non-crystalline InGaZnO4, O vacancy (charge +1; the missing O was bonded to 2 In, 1 Ga and 1 Zn; nearest metals Ga at 1.7 Å, In at 2.4 Å, Zn at 2.6 Å, In at 2.8 Å and Zn at 3.2 Å)
functional: HSE06 on r²SCAN geometries
remark: not checked against measurements; a learned potential made the glass; this form is never the stable one in HSE06
square root of the second central moment of the full EPR spectrum due to In, Ga and H hyperfine interactions: 84.4 mT
overall ESR hyperfine broadening from In, Ga and H nuclei (standard deviation σ, single dominant nucleus excluded): 53.6 mT
normalized participation ratio of the spin density (~170-atom cell): 0.041